Calculated properties

| Formula | Space group | Theory | Heat of formation [eV atom⁻¹] | measured |
|---|---|---|---|---|
| RbNpO₄ | P2₁/c | r2SCAN meta-GGA | -2.62 | - |
| ordered CaAuAs₀.₅P₀.₅ | P6̄m2 | r2SCAN meta-GGA | -0.99 | - |
| CsRbSiSeS₂ | C2/m | r²SCAN+rVV10 | -1.29 | - |
| Na₂CdSnSe₄ | I4̄ | r²SCAN+rVV10 | -0.86 | - |
| FrBi₅S₈ | C2/m | r²SCAN+rVV10 | -0.58 | - |
| AuInI₄ | I4̄ | r²SCAN+rVV10 | -0.36 | - |
| Sc₄Ni₂Pd | R3̄m | r2SCAN meta-GGA | -0.48 | - |
| Ba₂Au₃Ga₄Bi | P4̄m2 | r2SCAN meta-GGA | -0.58 | - |
| LaNi2Sb2 | C2/m | r2SCAN meta-GGA | -0.71 | - |
| LiHfPd₆ | P4/mmm | r2SCAN meta-GGA | -0.58 | - |
| C22H18CoN2O10 | P-1 | r²SCAN+rVV10 | -0.42 | - |
| RhZn2Al | I-4m2 | r2SCAN meta-GGA | -0.50 | - |
| Ba₄Pt | Pm3̄m | r2SCAN meta-GGA | -0.42 | - |
| Y₂Pt₈As | Amm2 | r2SCAN meta-GGA | -0.85 | - |
| AgAu3Ga2 | C2/c | r2SCAN meta-GGA | -0.10 | - |
| Ca2Mg3Si4 | C2/m | r2SCAN meta-GGA | -0.35 | - |
| EuCN₂ | Pnma | r2SCAN meta-GGA | -0.93 | - |
| Dy₃Co₆Sn₅ | Immm | r2SCAN meta-GGA | -0.34 | - |
| Ni3RhSe4 | P-43m | r2SCAN meta-GGA | -0.29 | - |
| NiRu₄P₃ | P6₃mc | r2SCAN meta-GGA | -0.56 | - |
| SrAl₂O₄ | Ama2 | r2SCAN meta-GGA | -3.31 | SrAl2O4 (SOL-A): formation enthalpy -559.4 kcal/mol (298 K) |
| La₂PdGe₂ | C2/m | r2SCAN meta-GGA | -0.99 | - |
| Mn₄O₇F | P2₁ | r²SCAN+U | -1.92 | - |
| C6H13Cl2NO2PtS | P-1 | r²SCAN+rVV10 | -0.27 | - |
| MnCr₂MoO₈ | Cmmm | r²SCAN+U | -2.06 | - |
| CuAu₁₄Sb | Amm2 | r2SCAN meta-GGA | 0.04 | - |
| Mg6ZnSn | P4/mmm | r2SCAN meta-GGA | -0.07 | - |
| Rb₂Cu₃PdF₁₂ | R3̄m | r2SCAN meta-GGA | -2.08 | - |
| KVCl₂F | P4/mmm | r²SCAN+U | -2.25 | - |
| BaWF₆ | C2/m | r²SCAN+U | -3.27 | - |
| BaCo₂In₉ | P6/mmm | r2SCAN meta-GGA | -0.20 | - |
| Ti₂PtAl | F4̄3m | r2SCAN meta-GGA | -0.80 | - |